First-principles data

normal-density SiO2 continuous random network generated by bond switching, one Ne atom, at one cell's bottleneck, in a ring of 8 Si and 8 O atoms, centred 2.15 Å from the nearest atom of the undisturbed glass, closest contact Ne to O 2.43 Å by PBE0-D3(BJ) on r2SCAN+rVV10 geometries (remark: the same calculation in r2SCAN+rVV10 missed its lab check on average over such films; the glass is a bond-switching model) => permeation barrier (highest point on the lowest-barrier path through the glass, relative to the free gas) 0.50 eV, activation energy for diffusion, from the most stable site to the top of the easiest path through the glass 0.60 eV